compound  space group  system  functional  remark  result
hexagonal HCdOCl  P6₃mc  P substitutional on O, substitution level 1/8  r²SCAN+D4  -  net magnetic moment of the simulation cell (spin only) 1 μ_B; highest spin moment of any atom 0.065 μ_B
rhombohedral CuScO₂  -  neutral Sc vacancy, calculated in a cell of 28 atoms  PBEsol  doubtful  net magnetic moment of the simulation cell (spin only) 1.056 μ_B; highest spin moment of any atom 0.225 μ_B
rhombohedral MgZnO₂  R3̄m  neutral Mg vacancy, calculated in a cell of 28 atoms  PBE+D3(BJ)  -  net magnetic moment of the simulation cell (spin only) 2 μ_B; highest spin moment of any atom 0.196 μ_B
orthorhombic TlGeI₃  Cmcm  neutral antisite Ge on the I sublattice (site 2 of 2), calculated in a cell of 30 atoms  r²SCAN+rVV10  -  net magnetic moment of the simulation cell (spin only) 1 μ_B; highest spin moment of any atom 0.174 μ_B
trigonal In₂GaP₂As  P3m1  Pb substitutional on In (site 4 of 4), substitution level 1/12  PBE+D3(BJ)  doubtful  net magnetic moment of the simulation cell (spin only) 0.375 μ_B; highest spin moment of any atom 0.085 μ_B
In5P2As3  Cm  neutral As vacancy (site 2 of 3), 30-atom cell  HSE03  doubtful  net magnetic moment of the simulation cell (spin only) 0.971 μ_B
tetragonal SnSiO₄  P4̄2₁m  neutral Si vacancy, calculated in a cell of 24 atoms  mBJ  -  net magnetic moment of the simulation cell (spin only) 4 μ_B; highest spin moment of any atom 0.760 μ_B
wurtzite AlN  P6₃mc  Cd substitutional on Al, substitution level 1/18  mBJ  -  net magnetic moment of the simulation cell (spin only) 1 μ_B; highest spin moment of any atom 0.204 μ_B
ScAlO3  R3c  Zr substituting for Al, 12.5% Zr  PBEsol  -  net magnetic moment of the simulation cell (spin only) 1 μ_B; highest spin moment of any atom 0.163 μ_B
spinel MgCr₂O₄  -  Mn substitutional on Cr, x_Mn = 12.5%  mBJ  not the ground state  net magnetic moment of the simulation cell (spin only) 25 μ_B; highest spin moment of any atom 3.590 μ_B
ilmenite-type LiNbO₃  -  neutral Nb vacancy, calculated in a cell of 40 atoms  LDA  -  net magnetic moment of the simulation cell (spin only) 5 μ_B; highest spin moment of any atom 0.792 μ_B
tetragonal YBaCuFeO₅  P4mm  N substitutional on O (5-fold site), x_N = 10%  PBEsol  -  net magnetic moment of the simulation cell (spin only) 7.61 μ_B; highest spin moment of any atom 3.021 μ_B
trigonal Cd₂Zn₆S₇Se  P3m1  neutral Cd vacancy (next to 3 S and 1 Se), calculated in a cell of 48 atoms  PW91  doubtful: the moment doesn't fit the electron count, so bands are partly filled on this k-mesh  net magnetic moment of the simulation cell (spin only) 0.737 μ_B; highest spin moment of any atom 0.057 μ_B
trigonal InAlN₂  P3m1  C substitutional on N (site 5 of 6), x_C = 5.56%  PBEsol  doubtful  net magnetic moment of the simulation cell (spin only) 0.120 μ_B; highest spin moment of any atom 0.036 μ_B
orthorhombic ZrRuO₄  Cmmm  neutral Ru vacancy, calculated in a cell of 24 atoms  r2SCAN  doubtful: the moment doesn't fit the electron count, so bands are partly filled on this k-mesh  net magnetic moment of the simulation cell (spin only) 1.205 μ_B; highest spin moment of any atom 1.409 μ_B
rhombohedral CaLa₂SnO₆  R3̄  Bi substitutional on Sn, substitution level 1/4  vdW-DF  -  net magnetic moment of the simulation cell (spin only) 0.925 μ_B; highest spin moment of any atom 0.160 μ_B
monoclinic Mg₂GeSiN₄  P2₁  Bi substitutional on Mg (site 1 of 2), substitution level 1/8  AM05  -  net magnetic moment of the simulation cell (spin only) 0.999 μ_B; highest spin moment of any atom 0.417 μ_B
rock-salt CaSe  Fm-3m  Bi substituting for Ca, 1 in 16  r2SCAN  doubtful: the moment doesn't fit the electron count, so bands are partly filled on this k-mesh  net magnetic moment of the simulation cell (spin only) 0.775 μ_B; highest spin moment of any atom 0.278 μ_B
tetragonal CdAl₂Te₄  I4₁/amd  Ga substitutional on Cd, substitution level 1/4  r2SCAN  doubtful: the moment doesn't fit the electron count, so bands are partly filled on this k-mesh  net magnetic moment of the simulation cell (spin only) 0.551 μ_B; highest spin moment of any atom 0.096 μ_B
Bi₂Sb₂S₃Te₃  -  Ge substitutional on Sb (site 1 of 2) in a sheet, substitution level 1/4  PW91  doubtful: the moment doesn't fit the electron count, so bands are partly filled on this k-mesh  net magnetic moment of the simulation cell (spin only) 0.778 μ_B; highest spin moment of any atom 0.163 μ_B
MnTiO3  R3c  Cr substituting for Mn, 1 in 8  TPSS  -  net magnetic moment of the simulation cell (spin only) 0.998 μ_B; highest spin moment of any atom 4.183 μ_B
ZnInAlS4  I-4  Hg substituting for In, 1 in 5  LDA  doubtful: the moment doesn't fit the electron count, so bands are partly filled on this k-mesh  net magnetic moment of the simulation cell (spin only) 0.835 μ_B; highest spin moment of any atom 0.063 μ_B
Ga2S2Te  I41md  As substituting for Te, 12.5% As  PBE  -  net magnetic moment of the simulation cell (spin only) 1 μ_B; highest spin moment of any atom 0.352 μ_B
tetragonal HfSnO₄  P4̄2₁m  neutral Hf vacancy, calculated in a cell of 48 atoms  r2SCAN  -  net magnetic moment of the simulation cell (spin only) 3.996 μ_B; highest spin moment of any atom 0.598 μ_B
HfTiO4  Pmc21  neutral Ti vacancy, 24-atom cell  r2SCAN  -  net magnetic moment of the simulation cell (spin only) 4 μ_B; highest spin moment of any atom 0.744 μ_B
orthorhombic Ba₃Ti₂SnO₉  Cmm2  N substitutional on O (next to 2 Sn), x_N = 11.1%  PBE  -  net magnetic moment of the simulation cell (spin only) 1 μ_B; highest spin moment of any atom 0.614 μ_B
cubic EuB₆  Pm3̄m  neutral B vacancy, calculated in a cell of 28 atoms  r²SCAN+D4  -  net magnetic moment of the simulation cell (spin only) 26.31 μ_B; highest spin moment of any atom 6.677 μ_B
InGaO3  R3c  Zn substituting for Ga, 25% Zn  WC  -  net magnetic moment of the simulation cell (spin only) 1 μ_B; highest spin moment of any atom 0.101 μ_B
ZrTi3O8  Pm  neutral Zr interstitial, 24-atom cell  PW91  doubtful: the moment doesn't fit the electron count, so bands are partly filled on this k-mesh  net magnetic moment of the simulation cell (spin only) 1.778 μ_B; highest spin moment of any atom 0.345 μ_B
2H-MoSe₂  -  neutral interstitial H atom, calculated in a cell of 24 atoms  HSEsol  doubtful  net magnetic moment of the simulation cell (spin only) 0.500 μ_B; highest spin moment of any atom 0.158 μ_B
LiAlBr4  Cmmm  neutral Al vacancy, 48-atom cell  PBEsol  doubtful: the moment doesn't fit the electron count, so bands are partly filled on this k-mesh  net magnetic moment of the simulation cell (spin only) 2.641 μ_B; highest spin moment of any atom 0.294 μ_B
orthorhombic HfZrTi₂O₈  Imm2  Nb substitutional on Ti (site 1 of 2), substitution level 1/6  r²SCAN+rVV10  -  net magnetic moment of the simulation cell (spin only) 1 μ_B; highest spin moment of any atom 0.261 μ_B